surface step H₂O* + I* → HI* + OH* on the (110) face of molybdenum | r2SCAN+rVV10//rev-vdW-DF2 (remark: not checked against measurements) | reaction energy relative to isolated adsorbed species, without coadsorbate interactions 1.08 eV
clean monoclinic ZrO₂(1̄11), ordered monolayer of the thiol C12H10S (R-SH → RS* + H*, R = biphenyl-4-yl, H* on a surface anion), 2-molecule cell, 4.51 molecules/nm² | rev-vdW-DF2 (remark: this kind of calculation missed its lab check; protons moved, so the layer isn't quite the equation's product) | adlayer thickness from the outermost atom of the uncoated surface to that of the adsorbates, disregarding hydrogen 9.3 Å
α-quartz SiO₂, B–Mg complex (B_{Si}–Mg_{Si}), charge -2, spin 1/2, about C1 symmetry, nucleus: O with 1 B at 1.47 Å and 1 Mg at 2.00 Å, with the most spin | HSE06 | smallest-magnitude principal value of the ¹⁷O hyperfine tensor 85.0 MHz | ¹⁷O A-tensor eigenvalue of intermediate magnitude 85.6 MHz | oxygen-17 hyperfine interaction tensor eigenvalue farthest from zero -315 MHz | core contribution to the ¹⁷O Fermi contact term 111 MHz
initially bare Ru(0001), after adsorbing 15.9 H per nm², removal of one surface atom as Ru(g), 0.76 nm² cell | RPBE//r2SCAN+rVV10 (remark: not checked against measurements; an upper bound) | lowest-energy removal cost among the sites examined, any ligands taken off the surface 7.54 eV
melt-quenched amorphous InGaZnO₄ (quench rate 3 K/ps), Ga atom (bonded to 4 O at 1.82 to 1.90 Å), pristine, quenched model 5 | r2SCAN (remark: such values missed their lab check; a learned potential made the glass) | nuclear quadrupole coupling constant C_Q of ⁷¹Ga 18.6 MHz | EFG asymmetry parameter η 0.66
borosilicate glass with four B to 15 Si (modelled as Si30B8O72), reaction B-O + NH3 → B-NH2 + H-O of one molecule with one B-O bond, at one 1.36 Å bond picked as typical, with the attacked B bonded to 3 O, and the leaving O to 1 B and 1 Si at an angle of 125° to the bond | PBE0-D3(BJ) on r2SCAN+rVV10 geometries (remark: barely checked against measurements; the glass is a bond-switching model; probably about 0.2 eV too low, to judge by coupled cluster on molecules) | transition state energy ETS (referenced to the free gas and pristine glass) 0.80 eV | activation energy Ea from the lowest-energy pre-reaction state at the bond 1.72 eV
otherwise H-covered Si(001)-2×1, band of the C-Si stretch of SiH2 bonded to C and Cl (mixed with the skeletal bend at C bonded to four Si; one mode per cell) at the reacting site after the step SiH2Cl2(g) → SiH2Cl* + Cl* (at the two atoms of one dimer (bare Si and bare C)), 2.4 nm² cell | rev-vdW-DF2 (remark: not checked against measurements; the product may have lower forms) | infrared band strength per cell for out-of-plane polarisation 46 km/mol
monoclinic HfO2 (P21/c), Bi on Hf's site, net spin 1 μB at charge 0 and 0 μB at charge -1 | HISS (remark: one charge is never the lowest (negative U); such barriers missed their lab check, and real ones can be far lower) | classical activation energy for electron capture at charge 0, from the CC diagram 2.00 eV | Marcus electron-capture barrier, q = 0 2.30 eV